At the RPBE//rev-vdW-DF2 level, CF3CHO* on Ir(211) (remark: the same calculation in rev-vdW-DF2 missed its lab check) shows an adsorption energy ΔE_ads (exothermic negative) of -1.03 eV and a formation energy w.r.t. H2O(g) + CH4(g) + HF(g) + H2(g) of 4.29 eV.